Q: What does vdW-DF-cx give for a NiIr2Si6(100) slab (space group I4/mmm, No. 139) (7.9 Å thick film) (remark: doubtful)?
A: The DOS within ~0.2 eV of EF is 0.322 states/eV per atom.

Task: estimate the r2SCAN result for RuOsB4 (space group Pmm2, No. 25).
Answer: DOS within ~0.2 eV of EF 0.190 states/eV per atom

Q: What does r2SCAN give for an isolated sheet of VSe2 (space group P-3m1, No. 164) (1L nanosheet) (remark: not the ground state)?
A: The DOS within ~0.2 eV of EF is 0.433 states/eV per atom, the near-EF spin polarization is 33.63 % and the highest spin moment of any atom is 1.071 μ_B.

Q: What does PBE+D3(BJ) give for NbVS4 (space group Pm, No. 6)?
A: The DOS within ~0.2 eV of EF is 0.608 states/eV per atom, the near-EF spin polarization is -35.12 % and the highest spin moment of any atom is 0.844 μ_B.